a CaHgSn(11-20) slab (space group P6_3mc, no. 186) (t_film = 9.6 Å) was studied in DFT (PBEsol), where its vacuum work function equals 3.64 eV.
Within DFT (PBEsol), a MgNi3(0001) slab (space group P6_3/mmc, no. 194) (t_film = 6.2 Å) is found to have a DOS within ~0.2 eV of EF of 1.329 states/eV per atom, a spin polarisation near the Fermi level of -68.81 %, a max. atomic spin moment ms of 0.566 μ_B, a magnetocrystalline anisotropy energy (MAE, easy axis positive) of -0.078 meV atom⁻¹, a MCA energy per film area (positive: easy axis, negative: easy plane) of -0.655 mJ/m² and a local orbital moment on the most magnetic species of 0.038 μ_B.
a Co2Cu5(100) slab (space group Immm, no. 71) (t_film = 6.1 Å) was studied in MS0, where its vacuum work function equals 4.33 eV.
Chromium-site molybdenum (Mo(Cr)) in CrIr5 (space group Cmmm, no. 65) (1-in-6 replacement) was studied in DFT (r2SCAN), where its DOS within ~0.4 eV of EF equals 0.777 states/eV per atom, its spin polarisation near the Fermi level equals 20.07 %, its total spin moment per cell equals 6.346 μ_B and its max. atomic spin moment ms equals 2.270 μ_B.
A neutral missing lanthanum atom (v(La)) (site 1 of 4) in La9ScSn2 (space group P4/mmm, no. 123) (24-atom simulation cell, with respect to the elemental phases) was studied in DFT (PBEsol), where its formation energy equals 1.45 eV.
Within v2-sregTM, Rb substituting for Cs (next to 6 H) in Cs3H2Br (space group P-3m1) (1 in 12) is found to have a calculated widest band gap in the vicinity of the Fermi level of 2.581 eV and a calculated gap between the highest occupied and lowest unoccupied levels of 2.581 eV.
a CuFe2Ni3(101) slab (space group P4/mmm, no. 123) (t_film = 12.1 Å) was studied in DFT (PBEsol), where its DOS within ~0.2 eV of EF equals 0.817 states/eV per atom, its spin polarisation near the Fermi level equals -50.55 % and its max. atomic spin moment ms equals 2.867 μ_B.
Al2GaInN4 (space group P-42c, no. 112) was studied in hybrid DFT (HSE06), where its calculated widest band gap in the vicinity of the Fermi level equals 3.337 eV and its calculated gap between the highest occupied and lowest unoccupied levels equals 3.337 eV.
Within LDA+SOC, a Ni3Pd(11-20) slab (space group R-3m, no. 166) (t_film = 3.9 Å) is found to have a net spin moment of 0.64 μ_B/atom.
a CaO4W(010) slab (space group P2/c, no. 13) (t_film = 17.3 Å) was studied in DFT (PBEsol), where its electron affinity χ equals 3.67 eV.
Within r2SCAN+D3(BJ), neutral antisite platinum on the magnesium sublattice (Pt(Mg)) in MgPt2Sc3 (space group Pmc2_1, no. 26) (periodic cell with 24 atoms) is found to have a DOS within ~0.4 eV of EF of 0.726 states/eV per atom.
Within DFT (r2SCAN), a neutral missing zinc atom (v(Zn)) (site 2 of 3) in Pd4Sr2Zn5 (space group Fmmm, no. 69) (periodic cell with 33 atoms) is found to have a DOS within ~0.4 eV of EF of 0.305 states/eV per atom.
A neutral missing rhodium atom (v(Rh)) (4-fold site) in Rh2SrZn2 (space group I4/mmm, no. 139) (30-atom simulation cell, with respect to the elemental phases) was studied in DFT (r2SCAN), where its formation energy equals 0.54 eV.
Within hybrid DFT (HSE06), lead-site antimony (Sb(Pb)) (site 1 of 6) in Pb6SSe2Te3 (space group P3m1, no. 156) (1-in-18 replacement) is found to have a calculated widest band gap in the vicinity of the Fermi level of 0.766 eV and a calculated gap between the highest occupied and lowest unoccupied levels of 0.000 eV.
Barium-site strontium (Sr(Ba)) (4-fold site) in As2Ba5 (space group C2/c, no. 15) (with 5% strontium) was studied in hybrid DFT (HSE06), where its DOS within ~0.4 eV of EF equals 0.700 states/eV per atom.
Within DFT (r2SCAN), a GeSY(101) slab (space group P4/nmm, no. 129) (t_film = 13.7 Å) is found to have a surface energy of 0.87 J/m2.